At the r2SCAN+rVV10 level, the short-circuited TiB2(0001)/Pca2_1-HfO2(001)/TiB2(0001) heterostructure with each electrode terminated by its Ti plane (8 cation planes thick, AlB2-type TiB2 strained to fit the film, abrupt single-domain model, polarization counted from cubic fluorite, at the interface that the polarization points away from) (remark: not checked against measurements) shows an interplanar distance from the film's interfacial cation layer to the nearest electrode plane of 2.80 Å, a corrugation of the electrode plane nearest the film of 0.11 Å, a net charge of the nearer electrode half by Bader partitioning, normalised to interface area of 6.04 e/nm², an average Bader charge per O atom in the film's outermost O layer of -1.40 e and a max. height of film O above the film's terminating cation layer of 1.59 Å.
At the r2SCAN+rVV10 level, a shorted capacitor of wurtzite Al0.67Sc0.33N (0001) between Mo(110) electrodes (8 cation planes thick, ordered alloy with zigzag chains of the rarer cation, bcc Mo strained to fit the film, single domain, with Ga in place of all the outermost cations at its top interface, polarized toward the top interface, at the interface that the polarization points toward) (remark: not checked against measurements) shows an interplanar distance from the film's interfacial cation layer to the nearest electrode plane of 2.45 Å, a corrugation of the electrode plane nearest the film of 0.53 Å, a net charge of the nearer electrode half by Bader partitioning, normalised to interface area of 0.57 e/nm², an average Bader charge per N atom in the film's outermost N layer of -1.69 e and a max. height of film N above the film's terminating cation layer of -0.37 Å.
According to r2SCAN+rVV10, the short-circuited TiN(111)/Pca2_1-HfO2(001)/TiN(111) heterostructure with each electrode terminated by its Ti plane (10 cation planes thick, rock-salt TiN strained to fit the film, abrupt single-domain model, polarization counted from cubic fluorite, at the interface that the polarization points toward) (remark: not checked against measurements) has an interplanar distance from the film's interfacial cation layer to the nearest electrode plane of 2.59 Å, a corrugation of the electrode plane nearest the film of 0.25 Å, a net charge of the nearer electrode half by Bader partitioning, normalised to interface area of 4.06 e/nm², an average Bader charge per O atom in the film's outermost O layer of -1.34 e and a max. height of film O above the film's terminating cation layer of 1.38 Å.
At the r2SCAN+rVV10 level, a shorted FeCAP made of (001)-oriented Pca21 HfO2 and W(110) electrodes (8 cation planes thick, bcc W strained to fit the film, abrupt single-domain model, polarization counted from cubic fluorite, with 1/2 O removed for each outermost cation at its top interface, polarized away from the top interface, at the interface that the polarization points toward) (remark: not checked against measurements) shows an interplanar distance from the film's interfacial cation layer to the nearest electrode plane of 2.55 Å, a corrugation of the electrode plane nearest the film of 0.35 Å, a net charge of the nearer electrode half by Bader partitioning, normalised to interface area of -0.21 e/nm², an average Bader charge per O atom in the film's outermost O layer of -1.25 e and a max. height of film O above the film's terminating cation layer of 0.86 Å.
According to r2SCAN+rVV10, the TiN/AlN/TiN stack in short circuit ((0001)-oriented wurtzite film, Ti-terminated (111) electrodes) (8 cation planes thick, rock-salt TiN strained to fit the film, abrupt single-domain model, with 1/3 N removed for each outermost cation at its top interface, polarized away from the top interface, at the interface that the polarization points toward) (remark: not checked against measurements; the film reconstructed here) has an interplanar distance from the film's interfacial cation layer to the nearest electrode plane of 2.27 Å, a corrugation of the electrode plane nearest the film of 0.00 Å, a net charge of the nearer electrode half by Bader partitioning, normalised to interface area of 4.69 e/nm², an average Bader charge per N atom in the film's outermost N layer of -2.41 e and a max. height of film N above the film's terminating cation layer of -0.64 Å.
At the r2SCAN+rVV10 level, a shorted capacitor of polar (Pca21) Hf0.5Zr0.5O2 (111) between Ru(0001) electrodes (6 cation planes thick, ordered alloy, hcp Ru strained to fit the film, abrupt single-domain model, polarization counted from cubic fluorite, with Zn in place of all the outermost cations and 1 O removed for each outermost cation at its top interface, polarized away from the top interface, at the interface that the polarization points toward) (remark: not checked against measurements) shows an interplanar distance from the film's interfacial cation layer to the nearest electrode plane of 2.85 Å, a corrugation of the electrode plane nearest the film of 0.17 Å, a net charge of the nearer electrode half by Bader partitioning, normalised to interface area of -0.46 e/nm², an average Bader charge per O atom in the film's outermost O layer of -1.28 e and a max. height of film O above the film's terminating cation layer of 0.83 Å.
According to r2SCAN+rVV10, the NiAl/Zn0.67Mg0.33O/NiAl stack in short circuit ((0001)-oriented wurtzite film, Ni-terminated (001) electrodes) (8 cation planes thick, ordered alloy with zigzag chains of the rarer cation, CsCl-type NiAl strained to fit the film, abrupt single-domain model, at the interface that the polarization points away from) (remark: not checked against measurements) has an interplanar distance from the film's interfacial cation layer to the nearest electrode plane of 2.42 Å, a corrugation of the electrode plane nearest the film of 0.10 Å, a net charge of the nearer electrode half by Bader partitioning, normalised to interface area of 3.06 e/nm², an average Bader charge per O atom in the film's outermost O layer of -1.32 e and a max. height of film O above the film's terminating cation layer of 0.75 Å.